Computed values

When a single W adatom on Ta(110) with Mo in a quarter of its top layer is calculated with GGA-PBEsol (remark: not checked against measurements; the added element's arrangement is assumed), the E_a for hopping along the fast-diffusion direction is 1.332 eV and the energy barrier for the exchange mechanism with a surface atom is 1.823 eV. We ran GGA-PBEsol on Sn_1 on Mo(211) (remark: the same calculation in r2SCAN+rVV10 missed its lab check on barriers) and found that its E_a for hopping along the fast-diffusion direction is 0.379 eV, its adatom migration barrier for hopping in the second most favorable direction is 1.690 eV and its energy barrier for the exchange mechanism with a surface atom is 1.673 eV. We ran HSE06//r2SCAN+rVV10 on Hf on 1L 1T-SnS2 (one adsorbed atom) (remark: the same calculation in r2SCAN+rVV10 missed its lab check on barriers; the program warned about an electronic state; may depend on the cell and k-mesh) and found that its E_a for hopping along the fast-diffusion direction is 0.442 eV. We ran RPBE on isolated Ru_ad on Pt(111) (biaxial tension, ε = 3%) (remark: not checked against measurements) and found that its E_a for hopping along the fast-diffusion direction is 0.443 eV and its energy barrier for the exchange mechanism with a surface atom is 0.568 eV. When a single W adatom on Cu(100) with Mg in a quarter of its top layer is calculated with GGA-PBEsol (remark: not checked against measurements; the adatom is metastable, as it's lower once it enters or rearranges the surface; functionals disagree on its spin; the added element's arrangement is assumed), the E_a for hopping along the fast-diffusion direction is 0.945 eV and the energy barrier for the exchange mechanism with a surface atom is 0.387 eV. When a single Pd adatom on monolayer 1T-PtS2 is calculated with HSE06//r2SCAN+rVV10 (remark: the same calculation in r2SCAN+rVV10 missed its lab check on barriers), the E_a for hopping along the fast-diffusion direction is 0.016 eV. When a single Rh adatom on Ag(100) is calculated with RPBE (remark: the same calculation in r2SCAN+rVV10 missed its lab check on barriers), the E_a for hopping along the fast-diffusion direction is 0.892 eV and the energy barrier for the exchange mechanism with a surface atom is 0.403 eV. We ran rev-vdW-DF2 on a single Zr adatom on a bare wurtzite ZnO (10-10) slab (remark: the same calculation in r2SCAN+rVV10 missed its lab check on barriers; the adatom is metastable, as it's lower once it enters or rearranges the surface; it may sink or react before it hops; assumes that the spin changes freely along the path) and found that its E_a for hopping along the fast-diffusion direction is 1.518 eV. We ran rev-vdW-DF2 on Cu single adatom on one-layer WS2, 1.5% biaxial stretch (remark: the same calculation in r2SCAN+rVV10 missed its lab check on barriers) and found that its E_a for hopping along the fast-diffusion direction is 0.170 eV. When an isolated Co atom adsorbed on diamond(111) capped by a full monolayer of H, one per top C atom is calculated with rev-vdW-DF2 (remark: the same calculation in r2SCAN+rVV10 missed its lab check on barriers; it may desorb before it hops; it has partly or wholly broken a bond of the surface), the E_a for hopping along the fast-diffusion direction is 1.108 eV. We ran GGA-PBEsol on O_1 on Al(110) (remark: the same calculation in r2SCAN+rVV10 missed its lab check on barriers) and found that its E_a for hopping along the fast-diffusion direction is 0.798 eV. We ran HSE06//r2SCAN+rVV10 on a single Ge adatom on monolayer 1T-ZrS2 (remark: the same calculation in r2SCAN+rVV10 missed its lab check on barriers; the program warned about an electronic state; may depend on the cell and k-mesh) and found that its E_a for hopping along the fast-diffusion direction is 0.539 eV. We ran GGA-PBEsol on Hf_1 on Pd(100) (remark: the same calculation in r2SCAN+rVV10 missed its lab check on barriers) and found that its E_a for hopping along the fast-diffusion direction is 1.408 eV and its energy barrier for the exchange mechanism with a surface atom is 0.594 eV.